Computed values

compound, case, functional, remark, "isotropic hyperfine constant a_iso for C-13 on the atom carrying the most spin, charge state -1 [MHz]"
one C atom replacing Si in the vicinity of the SiO2/4H-SiC(1-100) interface, "2.0 Å into the 4H-SiC from interface 1, at a site bonded to 4 C", HSE, one site in one model; this method missed its lab check, 133.0